DFT results

| crystal | space group | system | method | d_min(Co–Sb), q = 0 [angstrom] | distance of the Co atom from the lattice site, charge 0 [angstrom] | d_min(Co–Sb), q = -1 [angstrom] | distance of the Co atom from the lattice site, charge -1 [angstrom] |
|---|---|---|---|---|---|---|---|
| GaAlSb2 | P-4m2 | Co on Al's site, an ordered alloy | r²SCAN+rVV10 | 2.51 | 0.03 | 2.53 | 0.02 |